First-principles data

A Ga atom (neighbours O at 1.82, 1.83, 1.90 and 1.97 Å; nearest metal Ga at 2.82 Å; 1.86 Å from the defect) at an O vacancy (charge +2; the missing O was bonded to 1 In and 2 Ga; nearest metals Ga at 1.9 Å, Ga at 2.1 Å, In at 2.1 Å, In at 3.3 Å and Ga at 3.5 Å) in amorphous mixed oxide of indium, gallium and zinc in the atomic proportions 3:2:1 was studied in LAK ΔSCF on r2SCAN geometries (remark: not checked against measurements; a learned potential made the glass; includes a lasting rearrangement of the glass; without the cell's charged background, about 0.2 eV higher per unit of positive charge), where its core-level Ga 2p binding-energy shift (relative to its element's mean in the defect-free film) equals 0.77 eV.
Within DD-PBE0 on HSE06 geometries, an Ag_{Si} center in 3C-SiC (space group F-43m, No. 216) (3C polytype, charge -2, spin 1/2, about C3v symmetry, nucleus: Ag with 4 C at 2.15 to 2.16 Å, part of the defect, 2.16 Å from the atom with the most spin) (remark: transition-metal guests' couplings missed their lab check; the orbital term is left out, and may be large) is found to have an axial ¹⁰⁷Ag hyperfine coupling b (A∥ = a + 2b) of -22.4 MHz.
an O vacancy with added H near the interface of amorphous Al2O3 on β-Ga2O3(-201) (6.0 Å into the β-Ga2O3 from interface 1) was studied in r2SCAN meta-GGA (remark: one site in one model; the passivant doesn't stay bonded at the defect; not checked against measurements), where its binding energy (positive if bound) relative to a free H atom (charge +2 before and after) equals 1.44 eV.
Within r2SCAN ΔSCF, Be on Ga's site next to F on N's site in wurtzite GaN (space group P63mc) (charge +1, atom: Be with 3 N at 1.70 to 1.71 Å, part of the defect) (remark: such values missed their lab check, which had only other elements) is found to have a core-level Be 1s binding-energy shift (relative to Be on Ga's site at charge -1) of 1.07 eV.
Within r2SCAN+rVV10, the reaction O-H* + Al2Me6 → O-Al2Me5* + CH4 (first ligand exchange) on OH-terminated α-cristobalite SiO2(101) with 4.9 OH nm⁻² as single silanols (periodic cell with a 1.63 nm² cross section) (remark: this method missed its lab check on barriers) is found to have an activation barrier (from the adsorbed state) of 0.50 eV, a transition-state energy (relative to the separated reactants) of -0.17 eV, a reverse barrier (from the adsorbed products) of 2.45 eV and an overall barrier (largest rise from any state to a later one, desorption included) of 0.50 eV.
the polar Pca2₁ phase of Hf0.25Zr0.75O2 with 3.12 cat.% Ge (σ = 0, Zr24Hf7GeO64 SQS (one configuration), homogeneous P reversal through P4_2/nmc) was studied in DFT (PBEsol) (remark: the same calculation in r2SCAN+rVV10 missed its lab check; real films switch at far lower fields), where its intrinsic coercive field from the path's steepest slope (forward) equals 9.8 MV/cm and its intrinsic coercive field from the path's steepest slope (backward) equals 9.2 MV/cm.
A Sb_{N} center in TiN (space group Fm-3m, No. 225) (Δμ_i ≤ 0 and vacancy E_f ≥ 0 as the only bounds on the rich limits, no limits from other compounds) was studied in optB86b-vdW on r2SCAN geometries (remark: not checked against measurements), where its solution energy (Ti-rich, Sb from bulk Sb) equals 7.93 eV and its solution energy (N-rich, Sb from bulk Sb) equals 10.44 eV.
a near-interface B_C at a C dangling-bond site (Si_3 back-bonds) in the Al2O3 on 4H-SiC(0001) system (1.1 Å from the Al2O3/4H-SiC(000-1) C-face interface (interface 2), on the 4H-SiC side) was studied in TASK (remark: one site in one model; shallow levels aren't counted), where its stable charge with the Fermi level at the VBM of 4H-SiC equals 1 e and its stable charge with the Fermi level at the CBM of 4H-SiC equals -2 e.